Computed values

[r²SCAN] ScV2O4 (R3m, no. 160): mass per unit volume = 4.44 g/cm3, cohesive energy Ec = 6.48 eV per atom
[r²SCAN] Sr5NiPd3Zn (041) surface (Cmc2_1, no. 36), no spin: surface energy = 0.48 J/m^2
[r²SCAN] Pd2HgAl (001) surface (P4/mmm, no. 123): surface energy = 0.89 J/m^2
[r²SCAN] ZrTaN2 (R-3m, no. 166): formation energy = -1.48 eV per atom